Within r2SCAN meta-GGA, Pr$_{4}$Mn$_{8}$GeSi$_{3}$C$_{4}$ (space group P4mm) is found to have a compression modulus of 96 GPa.
Within r2SCAN meta-GGA, BiAlO4 (space group I41md) is found to have a compression modulus of 180 GPa.
SrMnN (space group Cmcm) was studied in r2SCAN meta-GGA, where its compression modulus equals 50 GPa.
Y$_{11}$Sb$_{5}$O$_{28}$ (space group Pm) was studied in r2SCAN meta-GGA, where its compression modulus equals 155 GPa.
AlVBO$_{4}$ (space group P4$_{1}$22) was studied in r2SCAN+U, where its compression modulus equals 256 GPa.
Within r2SCAN meta-GGA, hexagonal Laves phase CeOs$_{2}$ is found to have a compression modulus of 217 GPa.
Within r2SCAN meta-GGA, La$_{3}$RuPb (space group Pnma) is found to have a compression modulus of 49 GPa.
Ba$_{2}$Zn$_{4}$Mn$_{2}$As$_{2}$Te$_{5}$ (space group I-4m2) was studied in r2SCAN+rVV10, where its compression modulus equals 48 GPa.
Within r2SCAN meta-GGA, Zr$_{2}$Cr$_{3}$Ni (space group Cmcm) is found to have a compression modulus of 107 GPa.
Within r2SCAN meta-GGA, MnPdPt (space group Pm) is found to have a compression modulus of 178 GPa.
Within r2SCAN meta-GGA, FeCoSi (space group Pnma) is found to have a compression modulus of 191 GPa.
Fe$_{7}$O$_{8}$ (space group P-1) was studied in r2SCAN+U, where its compression modulus equals 156 GPa.
Within r2SCAN meta-GGA, aluminum nitride (AlN) (space group P4$_{2}$/mnm) is found to have a compression modulus of 199 GPa. As measured, AlN (wurtzite, P63mc) has a bulk modulus of 208 GPa.
Within r2SCAN meta-GGA, Ti3Mo2C3N2 (space group R-3m) is found to have a compression modulus of 305 GPa.
Cu$_{2}$C$_{3}$S$_{3}$ (space group P-1) was studied in r2SCAN meta-GGA, where its compression modulus equals 62 GPa.
Within r2SCAN meta-GGA, Sc$_{2}$Mn$_{3}$Ni (space group R-3m) is found to have a compression modulus of 76 GPa.